DFT (r2SCAN) predicts that orthorhombic NaGa3(N3)N3 (space group Pmn2_1, No. 31) has a ΔH_f of -0.33 eV atom⁻¹.

r2SCAN+rVV10 gives As2O2S (space group P1) a ΔH_f of -0.89 eV atom⁻¹.

r2SCAN+U predicts that monoclinic TiNb4V3O10 (space group C2/c, No. 15) has a ΔH_f of -2.50 eV atom⁻¹.

DFT (r2SCAN) gives cubic WFe2Zn (space group Fm-3m, No. 225) a ΔH_f of 0.12 eV atom⁻¹.